Ta at the Σ5 (310)[001] symmetric tilt grain boundary in bcc W, substituting for W, 1.26 solute atoms per nm² / PBEsol + SOC + Landauer transport (remark: the same calculation in r2SCAN missed its lab check on pure metals' clean boundaries; may not be converged) / impurity-induced excess boundary resistance (resistance × area) 0.070 fΩ m² / area-specific resistance 1.31 fΩ m² / average electron reflection coefficient 51.3 % / Landauer conductance per unit cross-sectional area 0.3927 ×10¹⁵ S/m²